Compound, Symmetry, Theory, Result
NaZrRhSn, F-43m, hybrid DFT (HSE06), lattice constant a 6.588 Å; density 7.802 g/cm³; mean distance to the nearest neighbour 2.853 Å; mean distance from Na to its 8 nearest neighbours 2.853 Å
GaAlPBi, Pmm2, PET-MAD-S 1.6 (machine-learned potential), lowest optical phonon at the zone centre (negative if imaginary) 68.86 cm⁻¹; mean lattice thermal conductivity at 300 K 14.84 W/(m K); mean lattice thermal conductivity at 300 K with a single isotope of each element 14.94 W/(m K)